## hexagonal BN, aluminum incorporated on the boron sublattice (Al_B), at the measured lattice, charge -1, spin 1/2, about Cs symmetry, nucleus: B with 3 N at 1.49 to 1.50 Å, with the most spin
r2SCAN on HSE06 geometries results
remark: this charge is never the stable one; in a test radical the isotropic part was over 25% off the all-electron value
a_iso(¹¹B): 67.0 MHz
¹¹B anisotropic hyperfine constant b (A∥ = a + 2b): 21.3 MHz